r2SCAN molecular dynamics gives the recoil ejection of HF from the surface of α-cristobalite SiO2 (101) face, 4.9 single silanols per square nanometre, after adding 3.7 HF units per square nanometre (kick along the outward normal to the group HF as a whole, which has no covalent bonds to the surface and whose F lies 0.45 Å below the highest atom, 1.63 nm² cell at 0 K) (remark: not checked against measurements) an outward E_kin of FH(OH2) after escape (estimate for 1.436 eV recoil) of 0.04 eV, an outward E_kin of FH(OH2) after escape (estimate for 1.789 eV recoil) of 0.26 eV, an outward E_kin of FH(OH2) after escape (estimate for 1.913 eV recoil) of 0.29 eV and an outward E_kin of HF after escape (estimate for 2.165 eV recoil) of 0.44 eV.